[SevenNet-l3i5 (machine-learned potential)] LuGeBi (Cmcm): softest optical mode frequency at q = 0 (negative if unstable) = 26.83 cm-1
[r2SCAN+D3(BJ)] BiP3O4F4 (#1): softest optical mode frequency at q = 0 (negative if unstable) = 52.49 cm-1
[DFT (PBEsol)] Cs2OsZnC6N6 (#225): softest optical mode frequency at q = 0 (negative if unstable) = -54.97 cm-1
[DFT (PBEsol)] NaAgLiSb (#186) (remark: without LO-TO splitting): highest Γ-point phonon frequency = 333 cm-1